DFT (PBEsol) run on In3BN2P2 (Pm) finished: volume = 17 Å³ per atom
PET-OMat-S (machine-learned potential) run on GaAlN2 (Pmn21), (001) plane strained biaxially by -3% finished: volume = 11 Å³ per atom
DFT (PBEsol) run on CaS2 (C2/c) finished: volume = 21 Å³ per atom
AM05 run on BeGeN2 (I-42d) finished: volume = 9 Å³ per atom
r2SCAN meta-GGA run on Ag2ZnGeTe4 (I-42m) finished: volume = 31 Å³ per atom
r2SCAN meta-GGA run on TiCrIr6 (P4/mmm) finished: volume = 14 Å³ per atom
MS-PBEl run on SnHf3O8 (Immm) finished: volume = 13 Å³ per atom
r²SCAN+D3(BJ)-ATM run on Na2ThBr6 (P-31m) finished: volume = 33 Å³ per atom